Simulation summary

Compound  Space group  System  Method  Remark  Result
Σ99 (771)[1-10] symmetric tilt grain boundary in fcc Cu  -  pulled along its normal at 0 K with the lateral lattice held, 66-site bicrystal 2.5 Å across at its narrowest with boundaries 12 Å apart, 450 eV cutoff  r2SCAN  not checked against measurements; a lower structure of the boundary exists; a rearranged structure's, as it gave way in part first, so it may depend much on the loading steps; usually a few % past an instability  ideal tensile strength (ITS, max. normal stress) 21.3 GPa
hexagonal La$_{2}$O$_{3}$(0001) + 1.7 HF/nm² (adsorbed on the bare surface)  -  1.20 nm² cell  HSE06//r2SCAN+rVV10  a rebuilt layer, which a real surface needn't reach  energy of the highest occupied electronic state in the slab's upper half, with the vacuum level at zero -6.25 eV; CBM of the slab's upper half vs. vacuum -1.04 eV
amorphous Ga-Zn oxide (Ga:Zn = 2:1)  -  O atom (bonded to 2 Ga; 3.47 Å from the defect) at interstitial H (charge -1; as a hydroxyl; nearest metals Zn at 2.3 Å, Ga at 2.5 Å, Ga at 3.1 Å, Zn at 3.4 Å and Ga at 3.4 Å)  HSE06 on r2SCAN geometries  such values missed their lab check; a learned potential made the glass; metals trap two of the electrons; the sign means little, as η is near 1  ¹⁷O quadrupole coupling constant (C_Q) -5.33 MHz
aqueous cleavage of the Si-O bond of Si(CH=CH2)(CH3)2-OSiH3 (a cluster model of a silylated oxide or low-k film) by HF  -  3 further explicit waters, etchant at 1 mol/L, associative path  r2SCAN-D4/SMD//B3LYP-D4  this method missed its lab check  free energy of the pre-reaction complex with respect to the isolated reactants at 25 °C 22.9 kJ mol⁻¹; Gibbs energy change at 25 °C on going from the separated reactants to transition state 1 (Si-F formation accompanied by 2 H transfers) 93.6 kJ mol⁻¹; G(adduct intermediate) − G(separated reactants) at 25 °C 91.4 kJ mol⁻¹; ΔG of the product complex vs. separated reactants (25 °C) 16.2 kJ mol⁻¹
wurtzite ZnO  P63mc  V on Zn's site, charge +1, 2 unpaired electrons, no free-carrier scattering, averaged over directions  r2SCAN + T-matrix and Boltzmann transport  this method missed its lab check on dopants that give free carriers; the defect's scattering is probably a little low; leaves out scattering by the defect's spin or reorientation  number density of defects degrading the 300 K lattice thermal conductivity by 10% 1.1e+20 cm^-3
RuOF$_{4}$* → RuOF$_{3}$* + F* on Ru(0001) precovered with 11.8 Si/nm²  -  1.02 nm² cell  harmonic transition-state theory on rev-vdW-DF2  this method missed its lab check on clean surfaces' barriers; the layer has a lower arrangement that the search missed; the surface itself rearranges; may be too fast, as any rise to the separated fragments isn't counted; further bonds break past the saddle  log₁₀ of the surface reaction probability per collision from the gas phase at 300 °C 0.0
(0001) face of alpha-quartz SiO$_{2}$ bearing 9.7 fluorine atoms per square nanometer  -  etch step (*O)SiF3 + CH3F(g) → *OCH3 + SiF4(g) (CH3F breaking the last Si-O back bond; once the site has reacted with 1 HF), 1.44 nm² cell  r2SCAN+rVV10  this method missed its lab check on barriers; a barrierless path may exist; a higher saddle may lie on the way; other bonds change too; the saddle covers only a later part of the step  activation barrier relative to the adsorbed reactants 3.09 eV; energy of the transition state with respect to the infinitely separated reactants 2.81 eV; effective barrier (largest energy rise from an earlier to a later state along the pathway, including desorption) 3.09 eV
GaP (gallium phosphide)  F-43m, no. 216  substitutional As on the Ga site at the Ga-core 30° Shockley partial, Burgers vector 1/6⟨112⟩, line along ⟨110⟩, glide plane (111), core structure: glide set, with its core atoms paired along the line, one defect per 15.4 Å of line  r2SCAN  this method missed its lab check in Si  defect–dislocation interaction energy at defect charge q = 0, with attraction counted as positive 1.14 eV
a shorted capacitor of polar (Pca21) Hf0.5Zr0.5O2 (111) between Ru(0001) electrodes  -  6 cation planes thick, ordered alloy, hcp Ru strained to fit the film, abrupt single-domain model, polarization counted from cubic fluorite, with Al in place of the metal of the electrode's first plane at its top interface, polarized away from the top interface, planes counted from the interface that the polarization points away from  r2SCAN+rVV10  not checked against measurements  mean Bader charge per cation in cation plane 1 2.53 e; mean Bader charge per cation in cation plane 2 2.67 e; mean Bader charge per cation in cation plane 3 2.67 e; mean Bader charge per cation in cation plane 4 2.67 e; mean Bader charge per cation in cation plane 5 2.67 e; mean Bader charge per cation in cation plane 6 2.50 e
reaction Cu(hfac)(vtms)* → Cu(CF3C(O)CC(CF3)O)(vtms)* + H* on Al/Cu-terminated θ-CuAl2(101)  -  hfac: hexafluoroacetylacetonate, vtms: vinyltrimethylsilane, SiC5H12  rev-vdW-DF2  this method puts whole depositions too far uphill; a bond is so stretched that an adsorbate may be little more than its pieces  reaction energy E$_{rxn}$, non-interacting separate adsorbates 0.15 eV
lithium- and titanium-codoped wurtzite AlN, with 2.08% and 4.17% of cation sites occupied, respectively  -  stress-free, one quasi-random Al45Ti2LiN48 cell, uniform polarization reversal through the layered hexagonal structure  LDA  the same calculation in r2SCAN+rVV10 missed its lab check; real films switch at far lower fields  intrinsic coercive field from max. dE/dP along the path, forward switching 22.0 MV/cm; homogeneous-switching coercive field from the path's steepest slope, backward 22.0 MV/cm
Mg/TiN(111) (single adatom, 1 ML NH adsorbed at next-layer N sites)  -  -  RPBE  the same calculation in r2SCAN+rVV10 missed its lab check on barriers; an idealized termination  hopping diffusion barrier E$_{hop}$ along the lowest-barrier direction 0.540 eV
Si$_{2}$CN$_{4}$ (silicon carbodiimide nitride)  Aea2, no. 41  cobalt in an interstitial position  r2SCAN  -  Q$_{Bader}$(Co), q = +2 1.24 e; Q$_{Bader}$(Co), q = +1 0.81 e; Q$_{Bader}$(Co), q = 0 0.72 e; Q$_{Bader}$(Co), q = -2 0.79 e; Q$_{Bader}$(Co), q = -3 0.65 e
initially clean Mo(110) with 1.2 S atoms added per nm²  -  recoil ejection of MoS from the surface, kick along the outward normal to the group MoS as a whole with ligands that it shared with its neighbours, which has 10 Mo-Mo and 3 S-Mo bonds to the surface and whose Mo lies 1.66 Å below the highest atom, 0.84 nm² cell at 0 K, one trajectory after a recoil of 10.77 eV, the departing fragment being the kicked atoms with any ligands that hung on them, less any that have broken away  r2SCAN molecular dynamics  -  Δz of the departing fragment at 173.78 fs 3.99 Å; Δz of the departing fragment at 178.03 fs 4.03 Å; Δz of the departing fragment at 233.24 fs 4.53 Å
4H-silicon carbide  P6$_{3}$mc, no. 186  substitutional cadmium impurity at the silicon site, 4H polytype, charge +1, spin 3/2, on the hexagonal site of Si, about C3v symmetry, nucleus: C with 3 Si at 1.86 Å and 1 Cd at 2.18 Å, with the most spin, mean of 4 alike  r2SCAN on HSE06 geometries  -  Voronoi spin population of the atom 0.431 electrons
rearranged configuration of clean monoclinic ZrO$_{2}$(001) after HCl adsorption at 11.2 molecules/nm²  -  1.07 nm² cell  r2SCAN+rVV10  a rebuilt layer, which a real surface needn't reach  mean Bader charge of lifted surface Zr bonded to 5 Cl from the added atoms, before modification 2.61 e; mean Bader charge after the modification, lifted surface Zr bonded to 5 Cl of the added atoms 2.45 e; avg. Zr–O backbond length, pre-modification (only bonds left intact, raised surface Zr with 5 added Cl attached) 1.935 Å; average post-modification Zr–O bond distance over the unbroken backbonds of lifted surface Zr coordinated to 5 added Cl 2.290 Å